According to r2SCAN+rVV10, Al-Si-B-O glass (cation ratio Al:Si:B = 67:21:12) (remark: a learned potential made the glass) has a density of 2.856 g/cm³, a Young's modulus of 114 GPa, a mean coordination of the cations of 4.30, a mean bond length of 1.739 Å and a formation energy of -3.05 eV/atom.
According to r2SCAN+rVV10, Zn-Sn-Ga-O glass (cation ratio Zn:Sn:Ga = 48:35:17) (remark: a learned potential made the glass) has a density of 5.969 g/cm³, a Young's modulus of 106 GPa, a mean coordination of the cations of 4.87, a mean bond length of 2.004 Å and a formation energy of -1.73 eV/atom.
At the r2SCAN with HSE06's shift level, Te-Sb-Ge glass (33 at.% Sb and 31 at.% Ge, balance Te) (remark: a learned potential made the glass) shows a refractive index at 1550 nm of 5.369.
At the r2SCAN+rVV10 level, Ti-Nb-O glass (cation ratio Ti:Nb = 77:23) (remark: a learned potential made the glass) shows a density of 4.107 g/cm³, a Young's modulus of 104 GPa, a mean coordination of the cations of 5.71, a mean bond length of 1.949 Å and a formation energy of -3.18 eV/atom.
At the r2SCAN+rVV10 level, amorphous Hf52Y34Al14 oxide (remark: a learned potential made the glass) shows a density of 7.392 g/cm³, a Young's modulus of 136 GPa, a mean coordination of the cations of 6.28, a mean bond length of 2.156 Å and a formation energy of -3.73 eV/atom.
According to r2SCAN+rVV10, Si₁₈Zr₁₈O₄₈N₁₆ glass (remark: a learned potential made the glass) has a density of 4.115 g/cm³, a Young's modulus of 115 GPa, a mean coordination of the cations of 5.02, a mean bond length of 1.954 Å and a formation energy of -2.75 eV/atom.
According to r2SCAN with HSE06's shift, amorphous Sb19Ge13Te68 (remark: a learned potential made the glass; this method failed a lab check: Tauc gap, between like materials) has a calculated Tauc gap of 0.444 eV.
According to r2SCAN+rVV10, Ge-Te-As-Se glass (30 at.% Te, 14 at.% As and 8 at.% Se, balance Ge) (remark: a learned potential made the glass) has a density of 5.301 g/cm³, a Young's modulus of 33.7 GPa, a mean coordination of 3.12, a mean bond length of 2.594 Å and a formation energy of 0.0548 eV/atom.